First-principles data

* free-standing (001) slab of polar orthorhombic (Pca21) HfO₂ with 6 cation layers, bulk polarization along c, both surfaces with 1 HF adsorbed apiece per 26 Å² cell, surface polarity assigned as cleaved: PBEsol on r2SCAN+rVV10 geometries (remark: not checked against measurements; the film left that phase as it relaxed, and what it became depends on the search; sensitive to the arrangement of H) E_vac(P+ face) − E_vac(P− face) -0.23 eV
* Ni(dmap)2 adsorbed on Al-terminated NiAl(100), dmap: 1-dimethylamino-2-propoxide: RPBE//rev-vdW-DF2 (remark: the same calculation in rev-vdW-DF2 missed its lab check; a bond is so stretched that an adsorbate may be little more than its pieces) E_ads (negative if bound) -3.58 eV, formation energy (reference states: Ni(s), CH₄(g), H₂O(g), NH₃(g), H₂(g)) 9.00 eV
* pre-reaction complex of the gas-phase protolysis TaF₅ + PH₃ → Ta(PH₂)F₄ + HF, singlet spin state: ωB97X-D3(BJ) Ta–F distance (bond broken in the reaction) 1.89 angstrom, Mayer bond order of the reaction's scissile Ta–F bond 1.01, H–P distance (bond broken in the reaction) 1.41 angstrom, Mayer bond order of the reaction's scissile H–P bond 0.96, r(Ta–P) for the bond made in the reaction 2.74 angstrom, bond order (Mayer) of the Ta–P bond formed on going from reactants to products 0.45
* amorphous In-Zn oxide (In:Zn = 1:3), Zn atom (neighbours O at 1.86, 1.94, 1.97 and 2.06 Å; nearest metal In at 2.96 Å; 2.44 Å from the defect) at interstitial H (charge +1; as a hydroxyl; nearest metals Zn at 2.4 Å, Zn at 2.4 Å, Zn at 2.6 Å, Zn at 2.6 Å and In at 2.6 Å): r2SCAN (remark: not checked against measurements; a learned potential made the glass; without the cell's charged background, about 0.2 eV higher per unit of positive charge; with the core hole its sign may differ) initial-state Zn 1s core-level binding energy shift relative to the Zn average in the defect-free film 0.14 eV, ΔEB(Zn 1s, initial state) with respect to the same site in the defect-free cell 0.38 eV
* aluminum arsenide (AlAs) in F-43m, cubic, As_Al at the As core of the 90° Shockley partial dislocation, Burgers vector 1/6⟨112⟩, line along ⟨110⟩, glide plane (111), core structure: glide set, with the double-period reconstruction, one defect per 16.1 Å of line: r2SCAN nearest-neighbor distance of As at the dislocation core, charge state 0 2.44 angstrom, q_Löwdin(As) at the dislocation core, defect charge q = 0 0.22 e, lowest-energy site to core center distance (q = 0) 4.4 angstrom, excess Voronoi cell volume in the defect-free core at its preferred segregation site (charge state 0) 5.1 %
* α-gallium nitride, (V(N) + Mn(Ga)) complex, charge +3, spin 2, about Cs symmetry, nucleus: Ga with 4 N at 1.94 to 1.97 Å, 3.34 Å from the atom with the most spin: HSE06 (remark: the isotropic part lacks core polarization) isotropic hyperfine parameter a(⁶⁹Ga) 19.1 MHz, anisotropic part (A∥ − a_iso)/2 of the ⁶⁹Ga hyperfine interaction 1.06 MHz
* 4H-silicon carbide, (Si(C) + As(Si)) complex, 4H polytype, charge 0, spin 1/2, on the hexagonal site of C and the quasi-cubic site of Si, about Cs symmetry, nucleus: C with 4 Si at 1.87 to 1.90 Å, 3.38 Å from the atom with the most spin: r2SCAN on HSE06 geometries (remark: this charge is never the stable one) net spin within the atom's Voronoi cell 0.008 electrons
* second intermediate in the aqueous cleavage of the Si-O bond of Si(CH2CH2CF3)(OH)2-OSiH3 (a cluster model of a low-k film or a silane's monolayer) by HF with H3O⁺, 3 further explicit waters, etchant at 1 mol/L, its parts already together, associative path; at this point: adduct: B3LYP-D4/C-PCM Si–O(leaving group) distance 1.925 angstrom, silicon–fluorine distance in the new bond 1.689 angstrom, angle subtended at the central atom by the added group and the leaving group 171 deg
* germanium (100)-(2×1) whose dimers each hold one SH and one hydrogen, with all SH on the same side of the row, etch step (*Ge)2(*GeH)Ge(SH) + HF(g) + HF(g) → (*Ge)2GeF(SH) + *GeH2 + HF(g) (HF breaking the Ge-Ge dimer bond, with a second HF as the proton's relay), site Ge coordinated initially by S (2.26 Å) plus Ge (2.45, 2.46, 2.50 Å), 1.28 nm² surface cell: HSE06-D3(BJ)//r2SCAN+rVV10 with a ωB97M-V cluster correction (remark: not checked against measurements) coadsorption energy of the two molecules before reaction (negative = bound) -0.85 eV, energy of the separated products relative to the separated reactants -0.40 eV, ΔE_rxn (separated reactants → adsorbed products, before desorption) -0.85 eV, desorption energy of the product molecule 0.45 eV
* the reaction Hf(N(CH3)2)4* → Hf(N(CH3)2)3* + N(CH3)2* on Si-terminated HfSi(210) (axes b < c < a): RPBE//rev-vdW-DF2 apparent activation energy relative to the gas-phase reactant 0.45 eV
* Pd at the Rh Σ3 (112)[1-10] symmetric tilt GB (fcc), 1 solute atom per 0.71 nm²: RPBE (remark: only its sign in r2SCAN was checked against measurements) ΔW_sep per solute atom (Rice-Wang), as-cleaved solute site, negative for embrittlement -0.13 eV
* reaction Ru(EtCp)(dmpd)* → Ru(CH3C(CH2)CHC(CH2)CH2)(EtCp)* + H* on Ru(10-15) precovered with 5.9 NH per nm², 1.69 nm² cell, dmpd: 2,4-dimethylpentadienyl: r2SCAN+rVV10//rev-vdW-DF2 (remark: the same calculation in rev-vdW-DF2 missed its lab check on clean surfaces' barriers; the barrier may be far too high, as the path may not begin at the reactant's lowest pose; the layer rearranges into a higher form than its reference, and a lower one may exist; the search may have missed a lower arrangement of the layer) apparent activation energy relative to the gas-phase reactant -1.04 eV
* reaction Ni(CH3C(O)CHC(CH2)O)(acac)* → Ni(acac)* + CH3C(O)CHC(CH2)O* on Al-terminated Ni2Al3(10-11), acac: acetylacetonate: optB88-vdW//rev-vdW-DF2 (remark: this method puts whole depositions too far uphill) reaction energy relative to isolated adsorbed species, without coadsorbate interactions -2.03 eV
* dissociation of adsorbed Al(C₂H₅)₂I into adsorbed Al(C₂H₅)₂ and an adsorbed I atom on Al-terminated γ-TiAl(110): harmonic transition-state theory on RPBE//rev-vdW-DF2 (remark: no saddle was found on the path; a reactant or product has no intact minimum; further bonds break past the saddle) log10 of the reactive sticking coefficient at 300 °C -2.4
* Cu at the coincidence interface of Rh(111) with N-terminated WC-type TaN(0001), one solute atom per 1.00 nm², matched at 16:13 surface cells, rotated by 13.9°, TaN strained by 1.5% and 1.5%: PBEsol (remark: the same calculation in r2SCAN missed its lab check; an idealized interface, with no sites tried inside the TaN; the fracture surfaces are metastable) Rice-Wang change in work of separation per solute atom, solute on the Rh fracture surface (negative if embrittling) 0.12 eV
* α-cristobalite SiO₂(101) surface with 4.9 single silanol groups per nm², C atom (in CHNiO2; bonded to H, 2 O and Ni) of the adsorbed product of the step O-Ni(C5H5)* + HCOOH → O-Ni(O2CH)* + CpH (earlier: NiCp2 binds at O-H and loses Cp as CpH), adsorbate coverage of 0.61 per nm²: HSE06 ΔSCF on r2SCAN+rVV10 geometries (remark: not checked against measurements; the product may have lower forms; less sure, as electrons probably drifted into a level that the hole pulls down) C 1s CLS (ref. C bonded to H and 2 O in HCOOH gas) -1.07 eV
* amorphous ternary oxide containing gallium and zinc in a mole ratio of 1 to 1, Zn atom (bonded to 4 O; 3.68 Å from the defect) at interstitial H (charge -1; as H on metal; nearest metals Ga at 1.5 Å, Zn at 2.1 Å, Ga at 2.7 Å, Zn at 2.9 Å and Ga at 3.1 Å): HSE06 on r2SCAN geometries (remark: such values missed their lab check; a learned potential made the glass; usually not the lowest form at this charge; includes a lasting rearrangement of the glass) ⁶⁷Zn quadrupolar coupling constant C_Q -19.8 MHz
* bilayer of a-HfO₂ on top of a-In₃GaZn₂O₈, O atom (bonded to 1 H at 0.98 Å and 2 Hf at 2.22 to 2.32 Å; bonded to the added H; 5.7 Å into the amorphous HfO2 from the interface) at interstitial H (charge +1; 5.6 Å into the amorphous HfO2 from the interface) in a stack: PBEsol ΔSCF on HSE06 geometries (remark: atoms' shifts narrowly missed their lab check; one small model of the interface) EB(O 1s, with defect) − EB(O 1s, same atom without defect) 1.94 eV, O 1s core-level shift in the initial-state approximation, with respect to the same atom in the absence of the defect 1.26 eV, O 1s ΔBE, final-state part (with defect minus without, same atom) 0.68 eV
* InGaZnO4 in P2/m, W on In's site next to Zn on Ga's site, with its cations ordered, on the In site with 6 O neighbours at a mean 2.19 Å, net spin 0 μB at charge +2 and 1 μB at charge +1: r2SCAN (remark: from an extrapolated curve; such values missed their lab check) relaxation energy in charge state +1, from the equilibrium geometry of charge state +2 0.93 eV, Huang–Rhys factor in charge state +1, starting from the geometry of charge state +2 44
* adsorbed Zn 6-mer on O-modified W(110) (2×1 adlayer, θ = 1/2, threefold-coordinated sites), lowest-energy isomer identified, without surface reaction: RPBE (remark: the same calculation in r2SCAN+rVV10 missed its lab check; a larger cell may hold a lower, longer shape; the flat form isn't level) energy per atom to break the cluster up completely into isolated adatoms on the surface 0.15 eV, energy cost of splitting off one atom as an isolated adatom 0.11 eV, per-atom energy with the bulk metal as zero 0.23 eV, energy released per atom on forming the adsorbed cluster from free gas-phase atoms (positive if exothermic) 0.51 eV, energy required to break up into separate 4- and 2-atom clusters on the surface 0.12 eV, energy required to break up into separate 3- and 3-atom clusters on the surface -0.17 eV
* Zn interstitial in a-SiBCN with 8% H, charge state q = 0, lowest-energy site per supercell, averaged over supercells: r2SCAN (remark: the glass is a bond-switching model; the guest binds to a flaw of the glass in some cells) Bader charge of Zn 1.15 e, net spin magnetization 0.0 μB
* vacant O site near the boundary between non-crystalline Y₂O₃ and non-crystalline SiO₂, layer: amorphous SiO₂, distance from interface 1: 1.3 Å, bonded atoms: 2 Si + 1 Y: HISS (remark: one site in one model; includes a wider rearrangement of the stack; not converged with the cell's size; the same calculation in HSE06 missed its lab check) U_eff = E(q+1) + E(q−1) − 2E(q) at q = +1 -0.87 eV
* β-gallium oxide in C2/m, monoclinic, (Hᵢ + Ge(Ga)) complex, charge 0, on the Ga site with 4 O at 1.84 to 1.87 Å, atom: Ge with 1 H at 1.57 Å and 4 O at 1.82 to 1.87 Å, part of the defect: r2SCAN QTAIM atomic charge of Ge in the ground state 2.31 e
* clausthalite (lead selenide), P(Se) defect, Δμi = 0 for all elements, relative to the elemental phases: HSE06 (remark: not checked against measurements) formation energy (EF = Eg/2) 1.51 eV, stable charge state q at midgap EF -1 e, defect formation energy at the valence band maximum (q = -1) 1.87 eV
* zinc-blende InP in F-43m, interstitial P, charge 0, Cs symmetry: RPBE at r2SCAN's lattice bond length r(P–P) in the defect center (64-site supercell, one k point) 2.168 angstrom
* amorphous oxide with a metal composition of In:Ga:Zn = 2:3:1, O atom (bonded to 2 In, 1 Ga and 1 Zn; 3.73 Å from the defect) at interstitial H (charge +1; as a hydroxyl; nearest metals Ga at 2.3 Å, In at 2.6 Å, In at 2.7 Å, In at 2.9 Å and In at 2.9 Å): HSE06 on r2SCAN geometries (remark: such values missed their lab check; a learned potential made the glass) C_Q(¹⁷O) -1.38 MHz
* silver (Ag) in Fm-3m, cubic, free-standing (111) slab, 1.19 nm thick,, thickness: 5 atomic layers, top-side adsorbate: ordered O at 6.9 atoms/nm², temperature: 300 K, transport direction: [10-1]: RPBE on rescaled r2SCAN geometries (remark: not checked against measurements) Sharvin conductance per unit width with EF shifted by -0.2 eV 8.11 G₀/nm, Sharvin conductance per unit width with EF shifted by -0.1 eV 8.67 G₀/nm, Sharvin conductance per unit width with EF shifted by +0.1 eV 9.68 G₀/nm, Sharvin conductance per unit width with EF shifted by +0.2 eV 9.85 G₀/nm
* titanium silicon carbide (Ti₃SiC₂) in P6₃/mmc, hexagonal, vacancy-mediated migration of Re, on the Si sublattice, in a pair with one Si vacancy: optB86b-vdW on r2SCAN geometries (remark: the same calculation in r2SCAN missed its lab check) Q at fixed vacancy concentration 0.79 eV
* Hf₀.₅Zr₀.₅O₂ in the polar orthorhombic Pca2_1 structure with La replacing 6.25% and Y replacing 6.25% of the cations, charge-balanced by vacancies on 3.12% of the O sites, cell and ions relaxed to zero stress, single Hf₁₄Zr₁₄La₂Y₂O₆₂ SQS cell: r2SCAN+rVV10 average Born effective charge of La 4.26 e, average Born effective charge of Hf 5.17 e, average Born effective charge of Zr 5.28 e, average Born effective charge of Y 3.94 e, average Born effective charge of O -2.62 e
* reaction Ni(acac)2(g) + 6 (CH3)2NNH2(g) → Ni(s) + 3 C2H2(g) + 12 HCN(g) + 4 CO(g) + 22 H2(g), acac: acetylacetonate: CCSD(T) with measured sublimation enthalpies enthalpy of reaction at 298 K 21.45 eV
* Hf(NH)F* dissociation to HfNF* + H* on the HfN(100) surface exposing both Hf and N: harmonic transition-state theory on r2SCAN+rVV10//rev-vdW-DF2 (remark: the same calculation in rev-vdW-DF2 missed its lab check on barriers; the barrier may be too low, as DFT didn't follow the whole path) log10(kf/s⁻¹) at 200 °C 1.2, log10(kf/s⁻¹) at 300 °C 3.2, log10(kf/s⁻¹) at 400 °C 4.7, base-10 logarithm of the per-site reverse rate constant in s⁻¹ at 300 °C and unit coverages 4.3
* Al₇InN₈ in Cm, monoclinic, Re(In) defect, chemically ordered alloy: r2SCAN with HSE06 band edges ZPL (h⁺ capture at q = +1) 2.48 eV, lattice reorganization energy λ (h⁺ capture, initial q = +1) 0.73 eV, average phonon energy for hole capture in charge state +1 74 meV, lower bound to the Huang-Rhys S factor for hole capture at a centre in charge state +1 9.9, classical hole capture barrier (q = +1) 1.04 eV, emission bandwidth at 300 K for hole capture by a center of charge +1 0.58 eV